optPBE-vdW gives ScAuSn (P-62m) an E_form of -0.59 eV/atom.
PBEsol predicts that BeHg3S4 (#215) (remark: doubtful) has an average electronic part of the relative permittivity of 9.902 and a n_avg (long-wavelength limit, mean over directions) of 3.147.
MACE-MPA-0 (machine-learned potential) predicts that TiIrCoPt (#216) has a V/N of 14.3 A^3/atom.
MACE-MPA-0 (machine-learned potential) gives Zr2TaVGe2 (#71) an E_form of -0.65 eV/atom.
LDA predicts that TeAsBr (#12) has an electron band mass of 0.22 m_0.
TM gives MoCu3 (#225) a density of states within about 0.2 eV of the Fermi energy of 0.738 states/eV per atom and a Fermi-surface average of vF of 2.677 10⁵ m/s.
OFR2 predicts that Zr2Pt2Se5Te3 (Pm) has a density of states within about 0.4 eV of the Fermi energy of 0.248 states/eV per atom.
r2SCAN predicts that RbTlCu2H4 (#216) has a calculated Eg (direct) of 1.645 eV.
PBEsol predicts that VPt7 (#225) has an elastic modulus C44 of 109.8 GPa, a max. atomic spin moment ms of 1.232 μ_B, a Poisson's ratio (Hill) of 0.353, a speed of sound (longitudinal, polycrystalline) of 4.488 km s⁻¹, a polycrystalline transverse sound velocity of 2.140 km s⁻¹ and a Debye temperature ΘD from the average sound velocity of 292.1 K.
r2SCAN predicts that Cs4RuO4 (C2/m) has an a-axis length of 10.41 Å, a b of 6.707 Å, a cell parameter along the c axis of 6.713 Å, a mass per unit volume of 5.200 g/cc, a mean nearest-neighbour (NN) spacing of 2.367 Å and a ∠(a, c) of the conventional cell of 108.4 degrees.
r2SCAN predicts that BaCaBiBr (#166) (on the lattice of BaCaSbBr) has a Debye temperature ΘD from the average sound velocity of 164.3 K.
MACE-MPA-0 (machine-learned potential) predicts that Ga5N3As2 (#8) has a V/N of 15.8 A^3/atom.